crystal	space group	functional	remark	result
CaLaMo2O6	Pm, No. 6	r²SCAN+U	-	effective mass of electrons 2.40 m0
RuRh2Pt	I4/mmm	HSE06	-	calculated E_gap 0.00 eV
Na2Sc2PaSe6	C2/m, No. 12	r²SCAN+rVV10	-	magnetization 0.041 T
Tl3InO3	P21/m	r²SCAN+rVV10	-	single-crystal elastic constant C11 36.1 GPa; single-crystal elastic constant C12 14.8 GPa; single-crystal elastic constant C13 16.1 GPa; single-crystal elastic constant C22 110 GPa; single-crystal elastic constant C23 16.1 GPa; single-crystal elastic constant C33 54.2 GPa
CaAl2As2	R-3m, No. 166	r2SCAN	-	pressure coefficient of the band gap dE_g/dP -36.2 meV/GPa; calculated dE_g/d ln V 2.31 eV; calculated rate of change of the minimum vertical gap with the natural logarithm of volume -6.12 eV; bulk modulus B 63.9 GPa
Rh7Ir	Fm-3m, No. 225	r2SCAN	metallic, and in good metals electrons carry most of the heat	electronic thermal conductivity LσT at 300 K (Wiedemann–Franz) 130 W/(m K); B/G 1.73; longitudinal acoustic velocity 6.17 km/s; transverse sound velocity 3.52 km/s; Debye sound velocity v_D 3.91 km/s; Debye temperature (Θ_D) 486 K; κ_L,min 1.3 W/(m K)
VWMo3	Cmcm, No. 63	r2SCAN	-	reflectivity for light of wavelength 450 nm 59 %; reflectivity for light of wavelength 550 nm 57 %; reflectivity for light of wavelength 633 nm 60 %; reflectivity for light of wavelength 650 nm 60 %
Pt6ZnIn	P4/mmm, No. 123	r2SCAN	-	average volume of platinum atoms by Bader partitioning 16.9 Å3; average volume of zinc atoms by Bader partitioning 9.8 Å3; average volume of indium atoms by Bader partitioning 12.6 Å3
Rb2TiSe3	Cmcm, No. 63	r²SCAN+rVV10	-	minimum Ti–Se interatomic distance 2.35 Å; minimum Rb–Se interatomic distance 3.41 Å
YBiO3	R3c, No. 161	r²SCAN shifted to the HSE06 gap	-	direct absorption edge (α = 1 μm⁻¹) 4.53 eV; calculated absorption onset energy minus bandgap 0.22 eV; direct absorption edge (α = 10 μm⁻¹) 4.56 eV; α at 589 nm (direct transitions only) 0.00 per μm; ideal solar cell efficiency η (thickness L = 0.5 μm, direct absorption) 0.0 %
ordered ScOI0.5Br0.5	C2/m, No. 12	HSE06	-	calculated E_gap 3.74 eV
ordered CdSn0.5Ge0.5As2	I-4, No. 82	GW (G0W0@HSE06)	-	calculated E_gap 0.46 eV